First-principles data

Formula, Space group, Method, Remark, max. atomic moment [μB], μ_0M_s [T], abs((N_↑ − N_↓)/(N_↑ + N_↓)) at E_F [%], Energy by which FM order is favored over the best competing order [meV per magnetic atom]
Mn4Sb3Te, "P-6m2, hexagonal", r2SCAN, the magnetic order is undecided, 4.22, 0.00, 0.0, -1